Computed values

We ran DFT (r2SCAN) on tetragonal InPd2Hf2 (211) (P4/mbm, tetragonal) and found that its work function is 4.1 eV.

When a neutral Sn vacancy in K2Pt2Sn (Immm) is calculated with r²SCAN+rVV10, the total magnetic moment difference (cell with one vacancy minus perfect cell) is 0.00 Bohr magnetons.

When rhombohedral ordered HgTe0.8S0.2 (R3m, rhombohedral) is calculated with DFT (r2SCAN), the density is 7.67 g/cm^3, the energy relative to the most stable decomposition products is 32 meV per atom, the cohesive energy is 1.61 eV per atom and the N(EF) is 0.02 per eV per atom.

We ran DFT (r2SCAN) on orthorhombic Co5Fe6Mn (132) (Cmmm, orthorhombic) and found that its surface energy per unit area is 2.5 J m-2.

We ran r²SCAN+rVV10 on V6PtGa (Pm-3) (remark: the magnetic order is undecided) and found that its maximum atomic magnetic moment μ_max is 0.50 Bohr magnetons, its volume magnetization μ0M is 0.00 T, its magnitude of the spin polarization at the Fermi level is 0.00 % and its energetic preference for ferromagnetism over the lowest-lying alternative ordering is -2 meV per magnetic atom.

When tetragonal CrCaO4 (110) (I4_1/amd, tetragonal) (spin polarisation off) is calculated with DFT (r2SCAN), the surface energy per unit area is 0.5 J m-2.

We ran r²SCAN+rVV10 on tetragonal Sn2InAs (I-42d, tetragonal) and found that its Wulff shape elongation is 1, its ECS flatness is 1.03, its area-weighted mean surface energy from the Wulff construction is 0.568 J m-2, its nanoparticle formation energy (size 5 nm) is 0.132 eV per atom and its degree of sphericity of the equilibrium crystal habit is 0.94.

When tetragonal Ga2MgGeN4 (I-42m, tetragonal) is calculated with r²SCAN+U, scaled to measurement, the Mn²⁺ luminescence energy from r2SCAN+U is 2.12 eV.

We ran the study of adsorption in HSE06 (starting from r²SCAN's structures) on monoclinic BeTa2B (100) (P2_1/m, monoclinic) and found that its H adsorption energy (HSE06) is -1.373 eV.

When orthorhombic Ga2Na2GeS6 (130) (Fdd2, orthorhombic) is calculated with DFT (r2SCAN) (remark: perhaps lowered by a distortion), the surface energy per unit area is 0.6 J m-2.

We ran DFT (r2SCAN) on tetragonal SnIn2CdP4 (103) (I-42m, tetragonal) and found that its surface energy per unit area is 0.8 J m-2.

We ran r²SCAN+rVV10 on monoclinic In3Te2Se2 (101) (C2/m, monoclinic) and found that its surface energy per unit area is 0.4 J m-2.